DFT results

surface dissociation step HfHNCl* + * → HfNCl* + H* on Hf/N-terminated HfN(100) | rev-vdW-DF2 (remark: the program warned about an electronic state) | breaking Hf-H bond distance at the TS 3.39 Å | ν‡ (magnitude of the imaginary frequency, fixed slab) 378 cm^-1 | net Bader charge of the adsorbate at the transition state -1.32 e | E_ZPE(TS) − E_ZPE(IS) -0.07 eV